Within HISS, SbSO [I4/mmm, tetragonal] (+1% strain applied along the [110] axis) is found to have a ΔE vs. the undeformed cell of 1.157 meV atom⁻¹ and a σ_uniaxial (tensile > 0) of 2.160 GPa.
NaLiCdO2 [C2/m] (+2.25% biaxial strain in the (001) plane) was studied in GGA-PBEsol, where its ΔE vs. the undeformed cell equals 4.759 meV atom⁻¹ and its half-trace of the in-plane stress tensor (compression negative) equals 2.520 GPa.
2H-zinc sulphide (biaxially strained by +1% in the (10-10) plane) was studied in r²SCAN, where its ΔE vs. the undeformed cell equals 1.579 meV atom⁻¹ and its half-trace of the in-plane stress tensor (compression negative) equals 1.423 GPa.
Within SCAN+rVV10, zircon-type hafnium silicate (+1.5% strain applied along the [001] axis) is found to have a ΔE vs. the undeformed cell of 2.788 meV atom⁻¹ and a σ_uniaxial (tensile > 0) of 5.788 GPa.
MgY2F8 [C2/m, monoclinic] (-1.5% strain applied along the [010] axis) was studied in r2SCAN+D3(BJ)-ATM, where its ΔE vs. the undeformed cell equals 1.782 meV atom⁻¹ and its σ_uniaxial (tensile > 0) equals -2.984 GPa.
Within PET-OMat-S (machine-learned potential), CoPt3 [C2/m] (+2.4% biaxial strain in the (001) plane) is found to have a ΔE vs. the undeformed cell of 14.88 meV atom⁻¹ and a half-trace of the in-plane stress tensor (compression negative) of 6.587 GPa.
AlInSi2S6 [Cm, monoclinic] (+1.2% strain applied along the [100] axis) was studied in rVV10, where its ΔE vs. the undeformed cell equals 0.421 meV atom⁻¹ and its σ_uniaxial (tensile > 0) equals 0.503 GPa.
zinc blende gallium nitride (uniaxial strain ∥ [111]: +2.25%, transverse dimensions constant) was studied in PET-OMat-S (machine-learned potential), where its ΔE vs. the undeformed cell equals 6.308 meV atom⁻¹ and its σ_uniaxial (tensile > 0) equals 7.654 GPa.